Simulation summary

niobium trialuminide (NbAl3) [I4/mmm, no. 139], D0₂₂-type, [1-11] shear on (110), only the resolved shear stress nonzero / r2SCAN meta-GGA / bond distance r_Nb–Al (bond with the largest elongation, shear strain 0%): 2.875 angstrom / bond distance r_Nb–Al (bond with the largest elongation, shear strain 1.4%): 2.893 angstrom / bond distance r_Nb–Al (bond with the largest elongation, shear strain 3.5%): 2.923 angstrom / bond distance r_Nb–Al (bond with the largest elongation, shear strain 7%): 2.976 angstrom / bond distance r_Nb–Al (bond with the largest elongation, shear strain 10.5%): 3.034 angstrom / bond distance r_Nb–Al (bond with the largest elongation, shear strain 14%): 3.097 angstrom